First-principles data

crystal  space group  system  functional  remark  result
Si  -  Os at an interstitial site, charge +1, spin 1/2, about D2d symmetry, nucleus: Os with 10 Si at 2.45 to 2.75 Å, part of the defect and with the most spin  r2SCAN on HSE06 geometries  sensitive to the k-mesh  net spin on the atom (in its Voronoi cell) 0.395 electrons
polar orthorhombic HfO₂  Pca2₁, No. 29  F replacing O, charge 0, spin 1/2, on the O site with 3 Hf at a mean 2.10 Å, about C1 symmetry, nucleus: Hf with 7 O at 2.03 to 2.27 Å, 5.77 Å from the atom with the most spin  PBEsol on HSE06 geometries  this charge is never the stable one; the electron may be partly the host's own  net spin on the atom (in its Voronoi cell) 0.004 electrons
4H-SiC  -  complex formed by F at an interstitial site and F replacing C, 4H polytype, charge +1, spin 1/2, on the quasi-cubic site of C, about C1 symmetry, nucleus: F with 2 Si at 1.76 to 1.80 Å, part of the defect, 2.95 Å from the atom with the most spin  r2SCAN on HSE06 geometries  probably depends on the cell's size  net spin on the atom (in its Voronoi cell) 0.030 electrons
β-Si3N4  P63/m  Mg on Si's site next to a vacancy of N, charge -2, spin 1/2, on the N site with 3 Si at a mean 1.73 Å, about Cs symmetry, nucleus: Si with 3 N at 1.77 to 1.78 Å, 2.95 Å from the atom with the most spin  r2SCAN on HSE06 geometries  -  net spin on the atom (in its Voronoi cell) 0.284 electrons
GaAs  -  vacancy on the Ga sublattice, charge 0, spin 3/2, about C3v symmetry, nucleus: Ga with 4 As at 2.45 to 2.47 Å, 4.63 Å from the atom with the most spin, mean of 6 alike  PBEsol on HSE06 geometries  not a gapped ground state in this method  net spin on the atom (in its Voronoi cell) 0.023 electrons
alpha-quartz SiO2  P3221  Be on Si's site, charge -1, spin 1/2, about C1 symmetry, nucleus: Si with 4 O at 1.61 to 1.62 Å, 1.61 Å from the atom with the most spin  r2SCAN on HSE06 geometries  -  net spin on the atom (in its Voronoi cell) 0.002 electrons
HfSiO₄  I4₁/amd, No. 141  oxygen–hafnium divacancy, charge -3, spin 1/2, about Cs symmetry, nucleus: Hf with 7 O at 1.97 to 2.28 Å, 3.11 Å from the atom with the most spin  HSE06 hybrid DFT  -  net spin on the atom (in its Voronoi cell) 0.043 electrons; net p spin on the atom (in its PAW sphere) 0.001 electrons; net d spin on the atom (in its PAW sphere) 0.015 electrons